Calculated properties

Na2TlInF6 (R3) by r²SCAN => enthalpy of formation -2.7 eV atom⁻¹
Al1 Fe1 Mg1 O4 (P4_122) by r²SCAN+U shifted to the HSE06 gap => photon energy at which the direct absorption coefficient reaches 1 μm⁻¹ 3.70 eV, calculated energy difference ΔE (absorption onset minus band gap) 0.31 eV, photon energy at which the direct absorption coefficient reaches 10 μm⁻¹ 4.43 eV, direct optical absorption coefficient α at λ = 589 nm 0.00 per μm, maximum theoretical PV efficiency for a 0.5-micrometer-thick absorber (direct absorption only) 0.7 %
Nb2 O6 Ta1 (P4_2/mnm) by r²SCAN => C11 327 GPa, C12 249 GPa, C13 159 GPa, C33 399 GPa, C44 99.3 GPa, C66 261 GPa
Y8Si3Te3S (R-3m) by r²SCAN+rVV10 => electron occupation of the 5p subshell per tellurium atom 4.5, occupied Te 5p band center relative to the Fermi level -3.91 eV, electron occupation of the 3p subshell per sulfur atom 4.7, occupied S 3p band center relative to the Fermi level -4.83 eV
Ce1 F12 Rb2 Zn3 (R-3m) by r²SCAN => convex hull distance ΔE_hull 69 meV per atom, cohesive energy Ec 4.18 eV atom⁻¹, ρ_calc 4.44 g/cm³
Fe2Cl13 (P-1) by r²SCAN+U+rVV10 => mean Fe Bader volume 11.3 Å³, mean Cl Bader volume 29.7 Å³
RaY2NiO5 (Immm) by r²SCAN+U => m*h,a 0.70 m_0, hole mass parallel to the c-axis 2.7 m_0, hole effective mass along [010] 7.2 m_0
Ta2FePd (P4/mmm) by r²SCAN => density of states at the Fermi level with spin-orbit coupling 0.57 per eV per atom